First-principles data

[r2SCAN] 15R-SiC [R3m]: electronic density of states near the Fermi level (within about 0.2 eV) = 0.106 states/eV per atom
[PBE] ZrGe3O8 [Pm]: volumetric mass density = 4.011 g/cm^3, nearest-neighbor distance averaged over all atoms = 1.822 Å, lattice constant a = 5.495 Å, lattice parameter b = 3.845 Å, lattice parameter c = 8.565 Å, β (conventional cell) = 90.19 °
[PBE] TiSiC2 [P3m1, #156], +2.4% biaxial strain in the (0001) plane: lowest q = 0 optical phonon frequency ν_opt (minus sign if imaginary) = 59.43 cm⁻¹, mean electronic dielectric constant ε∞ = 12.62, directionally averaged long-wavelength refractive index = 3.553
[LDA] Pb2SiGeN4 [P3m1, #156]: calculated energy gap = 0.77 eV
[MACE-MPA-0 (machine-learned potential)] W2CoAl5 [P4/mmm, #123]: ΔEf = -0.10 eV atom⁻¹
[PBE+D4] AlPN2, two-dimensional crystal, +1.6% biaxial strain in its plane: ionization potential = 5.79 eV
[PET-OMat-S (machine-learned potential)] B6AlSb7 [Cm, #8]: polycrystalline shear modulus in the Voigt-Reuss-Hill approximation = 63.42 GPa, polycrystalline Young's modulus (Hill) = 152.5 GPa
[LDA] SrCdO2 [P4/mmm] (remark: doubtful): electronic density of states near the Fermi level (within about 0.2 eV) = 0.014 states/eV per atom